Bi2NiO6 in P42/mnm, no. 136, (001) facet, 9.8 Å thick layer by r²SCAN (remark: doubtful) => work function Φ 5.40 eV
Ag8Cu in C2/m, no. 12, (100) facet, 8.7 Å thick layer by GGA-PBEsol (remark: doubtful) => D(E) averaged from about 0.2 eV below to about 0.2 eV above EF 0.307 states/eV per atom
S2SeSiY4 in P2/m, no. 10, Zr_Y (next to 3 S, 1 Se and 2 Si), 1 in every 16 substituted by HSE => energy of substitution 1.20 eV
S3Se5TaW3 in Cm, no. 8, Ta_i⁰, 24-site supercell by HSE (remark: doubtful: the cells may differ in a second way, such as a distortion that only some of them made, so their differences needn't come from the stated change) => D(E) averaged from about 0.4 eV below to about 0.4 eV above EF 0.197 states/eV per atom
NbS2Se2W in Cm, no. 8 by r2SCAN+rVV10+SOC => D(E) averaged from about 0.4 eV below to about 0.4 eV above EF 0.389 states/eV per atom
vanadium dioxide(R), Mo_V, 1 in every 8 substituted by GGA-PBEsol => energy of substitution 1.50 eV
Br4Cl2Cs2Po in I4/mmm, no. 139, (101) facet, 6.3 Å thick layer by HSE => E_surf 0.04 J/m²
CaMgScIn in F-43m, Y substituting for Sc, 1 in 8 by r²SCAN => D(E) averaged from about 0.4 eV below to about 0.4 eV above EF 0.602 states/eV per atom
Cd6Se5Te in Pmm2, no. 25, Te_i⁰, 24-site supercell by HSE => calculated largest spacing between adjacent energy levels near the Fermi level 0.975 eV, calculated energy of the lowest unoccupied state relative to the highest occupied state 0.975 eV
Mg3Nb6O11 in P-3m1, no. 164, Ga_Mg (4-fold site), 1 in every 6 substituted by HSE => energy of substitution 3.31 eV
perovskite potassium nickel trifluoride by HSE => calculated largest spacing between adjacent energy levels near the Fermi level 6.254 eV, calculated energy of the lowest unoccupied state relative to the highest occupied state 6.254 eV, largest local magnetic moment (spin contribution) 1.760 μ_B; vs lab value: band gap 6.2 eV (cubic perovskite, approximate value), ordered moment 2.2 μB (cubic, for Ni, 4.2 K)
β-F6Na2Th, (10-10) facet, 20.7 Å thick layer by OFR2 (remark: doubtful: it includes the strain energy of another functional's geometry) => E_surf 0.33 J/m²
Cu3K2O12Se4 in P-1, no. 2, F_O (site 5 of 6), 1 in every 24 substituted by r²SCAN => lattice parameter a 5.456 Å, b-axis lattice constant 7.391 Å, cell parameter along the c axis 8.422 Å, mean dopant–nearest-neighbour distance 1.866 Å, change in cell volume per atom 3.295 %
BeCdSe2 in I-42d, (110) surface, 4.0 Å film by HSEsol => electron affinity 3.25 eV
Ti4AlSiN2 in P-6m2, (11-20) surface, 7.4 Å film by r²SCAN => D(E) averaged from about 0.2 eV below to about 0.2 eV above EF 0.587 states/eV per atom
yttrium hexaboride in Pm-3m, no. 221, K_Y, 1 in every 4 substituted by HSE (remark: doubtful) => energy of substitution 1.34 eV